DFT results

- an In dangling bond (backed by two As and one O) near the interface of HfO2 on In-terminated InAs(001), 0.3 Å into the InAs from interface 1, the upper cation-terminated (001) face of InAs against HfO2, total charge 0, reaction: among the atoms of In• + HF, a step that breaks As-In and F-H and forms As-H: DFT (r2SCAN) (remark: one path at one site in one model; a more direct path may be much lower; not checked against measurements) E$_{TS}$ relative to neutral DB + HF(g) 0.22 eV